Calculations on Au5Ag4Sb (space group P3m1, #156) with optB88-vdW yield a density of electronic states g(E) within roughly 0.2 eV on either side of the Fermi level of 0.264 states/eV per atom.
With HSEsol, we obtain for YPd2Sn2 (space group P4/nmm) a density of electronic states g(E) within roughly 0.2 eV on either side of the Fermi level of 0.391 states/eV per atom.
With r2SCAN, we obtain for Pd2In3 (space group P-3m1, #164) ((0001) in-plane biaxial strain of +2.4%, no out-of-plane cell relaxation) a density of electronic states g(E) within roughly 0.2 eV on either side of the Fermi level of 0.293 states/eV per atom and a mean biaxial stress (tension positive) of 4.708 GPa.
Calculations on Ga3PAs2 (space group P-3m1, #164) (with the lattice vectors of In3PAs2) with r2SCAN yield a density of electronic states g(E) within roughly 0.2 eV on either side of the Fermi level of 0.598 states/eV per atom.
Calculations on MoWPt4 (space group C2/m) (+1.6% biaxial strain in the (100) plane) with r2SCAN yield a density of electronic states g(E) within roughly 0.2 eV on either side of the Fermi level of 0.561 states/eV per atom, a strain energy Es of 13.76 meV atom⁻¹ and a mean biaxial stress (tension positive) of 8.721 GPa.
With mTASK, we obtain for Hg4SeS3 (space group Cmmm, #65) a density of electronic states g(E) within roughly 0.2 eV on either side of the Fermi level of 0.416 states/eV per atom.
Calculations on TaMo2B2 (space group P4/mbm, #127) with r2SCAN+SOC yield a density of electronic states g(E) within roughly 0.2 eV on either side of the Fermi level of 0.434 states/eV per atom.
With vdW-DF-C09, we obtain for Ba2Zn7Cd (space group P-4m2, #115) a density of electronic states g(E) within roughly 0.2 eV on either side of the Fermi level of 0.685 states/eV per atom.
With PBEsol+SOC, we obtain for CaZnGe (space group P6_3/mmc, #194) a density of electronic states g(E) within roughly 0.2 eV on either side of the Fermi level of 0.200 states/eV per atom.
Calculations on BaYAs (space group I4/mmm, #139) with WC yield a density of electronic states g(E) within roughly 0.2 eV on either side of the Fermi level of 1.179 states/eV per atom.
Calculations on V2AlO6 (space group C2/m, #12) (with the lattice vectors of V2InO6) with optB88-vdW yield a density of electronic states g(E) within roughly 0.2 eV on either side of the Fermi level of 0.341 states/eV per atom, a spin polarisation near the Fermi level of 98.87 % and a largest atomic spin magnetic moment of 0.508 Bohr magnetons.
With rMS-RPBEl, we obtain for CaPdP (space group P6_3/mmc, #194) ((10-10) in-plane biaxial strain of +2%, no out-of-plane cell relaxation) a density of electronic states g(E) within roughly 0.2 eV on either side of the Fermi level of 0.556 states/eV per atom, a strain energy Es of 8.766 meV atom⁻¹ and a mean biaxial stress (tension positive) of 3.295 GPa.
Calculations on Ti2GaN MAX phase (+1.6% uniaxial deformation along [1-100], cell otherwise fixed) with r2SCAN yield a density of electronic states g(E) within roughly 0.2 eV on either side of the Fermi level of 0.416 states/eV per atom, a strain energy Es of 3.299 meV atom⁻¹ and a tension-positive uniaxial stress of 4.962 GPa.
With r2SCAN, we obtain for Nb4LiAlC2 (space group P-6m2, #187) (with the lattice vectors of Nb4ZnAlC2) a density of electronic states g(E) within roughly 0.2 eV on either side of the Fermi level of 0.563 states/eV per atom.
Calculations on InGaAs2 (space group R-3m, #166) (-0.75% isotropic strain within the (11-20) plane) with r2SCAN-L yield a density of electronic states g(E) within roughly 0.2 eV on either side of the Fermi level of 0.553 states/eV per atom and an average vF of 7.252 10⁵ m/s.
Calculations on K2TaAlO6 (space group Fm-3m) (-4.5% uniaxial strain along [001]) with HISS yield a density of electronic states g(E) within roughly 0.2 eV on either side of the Fermi level of 0.438 states/eV per atom, a strain energy Es of 23.25 meV atom⁻¹ and a tension-positive uniaxial stress of -15.54 GPa.
Calculations on AlCo3 (space group Pm-3m) (+1.5% biaxial strain in the (001) plane) with PBEsol+SOC yield a density of electronic states g(E) within roughly 0.2 eV on either side of the Fermi level of 1.590 states/eV per atom, a largest atomic spin magnetic moment of 1.382 Bohr magnetons and a largest orbital moment magnitude on any atom of 0.108 Bohr magnetons.
With LAK, we obtain for LuMn2B6 (space group Immm) a density of electronic states g(E) within roughly 0.2 eV on either side of the Fermi level of 0.288 states/eV per atom, a spin polarisation near the Fermi level of -16.72 % and a largest atomic spin magnetic moment of 2.125 Bohr magnetons.
With PBEsol, we obtain for Zr4Cu3 (space group I4/mmm, #139) (with the lattice vectors of Ti4Cu3) a density of electronic states g(E) within roughly 0.2 eV on either side of the Fermi level of 0.541 states/eV per atom.
With LDA (VWN), we obtain for Hf3PdNi2 (space group P4/mmm, #123) a density of electronic states g(E) within roughly 0.2 eV on either side of the Fermi level of 0.981 states/eV per atom.
With r2SCAN, we obtain for B2 CoFe (space group Pm-3m) a density of electronic states g(E) within roughly 0.2 eV on either side of the Fermi level of 0.356 states/eV per atom, an average vF of 5.907 10⁵ m/s, a spin polarisation near the Fermi level of -22.04 % and a largest atomic spin magnetic moment of 3.106 Bohr magnetons. As measured, it has an ordered moment of 3 μB (CuZn type, for Fe, ordered state).
Calculations on silver(I) sulfide (Ag2S) (space group C2/m, #12) (with the lattice vectors of In2S) with r2SCAN yield a density of electronic states g(E) within roughly 0.2 eV on either side of the Fermi level of 0.141 states/eV per atom.
Calculations on SrEuGa8 (space group C2/m) with PBEsol yield a density of electronic states g(E) within roughly 0.2 eV on either side of the Fermi level of 0.352 states/eV per atom, a spin polarisation near the Fermi level of 40.18 % and a largest atomic spin magnetic moment of 6.557 Bohr magnetons.
Calculations on TaNbW2 (space group Fm-3m, #225) with vdW-DF2 yield a density of electronic states g(E) within roughly 0.2 eV on either side of the Fermi level of 0.786 states/eV per atom and an average vF of 6.396 10⁵ m/s.
With SCAN, we obtain for LaNi4Ag (space group F-43m) (on the lattice of LaPt4Ag) a density of electronic states g(E) within roughly 0.2 eV on either side of the Fermi level of 1.019 states/eV per atom, a spin polarisation near the Fermi level of -79.52 % and a largest atomic spin magnetic moment of 0.623 Bohr magnetons.
With PBEsol, we obtain for Sc2TiCu (space group P4/mmm, #123) a density of electronic states g(E) within roughly 0.2 eV on either side of the Fermi level of 1.097 states/eV per atom and an average vF of 2.521 10⁵ m/s.
With HSE06, we obtain for Cu4Zn3 (space group Immm) (at 2.5 GPa) a density of electronic states g(E) within roughly 0.2 eV on either side of the Fermi level of 0.230 states/eV per atom.
Calculations on Nb3MoRu2 (space group P4/mmm) with BEEF-vdW (remark: doubtful) yield a density of electronic states g(E) within roughly 0.2 eV on either side of the Fermi level of 0.822 states/eV per atom.
With optB88-vdW, we obtain for Zr2V2C3N (space group R-3m, #166) a density of electronic states g(E) within roughly 0.2 eV on either side of the Fermi level of 0.390 states/eV per atom.
With r2SCAN, we obtain for A15 Zr3Sn (space group Pm-3n, #223) a density of electronic states g(E) within roughly 0.2 eV on either side of the Fermi level of 1.332 states/eV per atom, a polycrystalline shear modulus in the Voigt-Reuss-Hill approximation of 43.90 GPa, a modulus of elasticity (Hill average) of 115.7 GPa, a c11 of 192.2 GPa, a c12 of 63.13 GPa and a c44 of 33.76 GPa.
Calculations on Au4Zn2Al (space group I4/mmm, #139) ((001) in-plane biaxial strain of +2.4%, no out-of-plane cell relaxation) with SCAN+rVV10 yield a density of electronic states g(E) within roughly 0.2 eV on either side of the Fermi level of 0.287 states/eV per atom.
With WC, we obtain for Sn4HgSe5 (space group I4/mmm, #139) a density of electronic states g(E) within roughly 0.2 eV on either side of the Fermi level of 0.236 states/eV per atom.